Calculations on RbCeSn2Br8 in P-1 with r2SCAN+U yield a magnetization M of 0.1 μB/atom. With DFT-r2SCAN, we obtain for ytterbium osmium boride (YbOsB4) in Pbam a magnetization M of 0.0 μB/atom. With DFT-r2SCAN, we obtain for sodium scandium protactinium sulfide (Na3Sc2PaS6) in C2/m a magnetization M of 0.0 μB/atom. With DFT-r2SCAN, we obtain for Ga2CuSe3S in P1 a magnetization M of 0.1 μB/atom. With DFT-r2SCAN, we obtain for intermetallic V2CrRu in P4/mmm a magnetization M of 0.0 μB/atom. With DFT-r2SCAN, we obtain for titanium cobalt boride (TiCo10B3) in Fm-3m a magnetization M of 0.8 μB/atom. Calculations on Cs2Li3FeO4 in Ibam with r2SCAN+U yield a magnetization M of 0.0 μB/atom. Calculations on Na2CuMnF8 in C2/m with r2SCAN+U yield a magnetization M of 0.0 μB/atom. With r2SCAN+U, we obtain for SnCrSrBaO6 in F-43m a magnetization M of 0.2 μB/atom. Calculations on barium aluminum iridium oxide (Ba2AlIrO6) in Fm-3m with DFT-r2SCAN yield a magnetization M of 0.2 μB/atom. Calculations on intermetallic Ti7In3 in C2/m with DFT-r2SCAN yield a magnetization M of 0.0 μB/atom. Calculations on scandium neptunium molybdenum oxide (ScNpMoO6) in P42nm with r2SCAN+U yield a magnetization M of 0.4 μB/atom. With DFT-r2SCAN, we obtain for USiAsO in Pmmn a magnetization M of 0.0 μB/atom. With DFT-r2SCAN, we obtain for intermetallic Fe3Zn in Cmmm a magnetization M of 0.0 μB/atom. Calculations on K2Fe(SeO4)2·2H2O in P-1 with r2SCAN+U yield a magnetization M of 0.0 μB/atom. With DFT-r2SCAN, we obtain for silver palladium fluoride (Ag3PdF6) in P21/c a magnetization M of 0.1 μB/atom. Calculations on Zr5B2Te in I4/mcm with DFT-r2SCAN yield a magnetization M of 0.1 μB/atom. With DFT-r2SCAN, we obtain for intermetallic MnFe5Al4 in Pmm2 a magnetization M of 0.0 μB/atom. With DFT-r2SCAN, we obtain for intermetallic La3MnCo8 in R3m a magnetization M of 0.0 μB/atom. With DFT-r2SCAN, we obtain for strontium copper fluoride (SrCuF4) in I4/mcm a magnetization M of 0.0 μB/atom. With r2SCAN+U, we obtain for lithium copper cobalt oxide (Li4CuCo5O12) in C2/m a magnetization M of 0.0 μB/atom. With DFT-r2SCAN, we obtain for intermetallic VPt9In2 in P4/mmm a magnetization M of 0.0 μB/atom. With r2SCAN+U, we obtain for nickel gold oxide (NiAuO2) in P63/mmc a magnetization M of 0.3 μB/atom. With DFT-r2SCAN, we obtain for intermetallic Co2HfIn in Fm-3m a magnetization M of 0.0 μB/atom.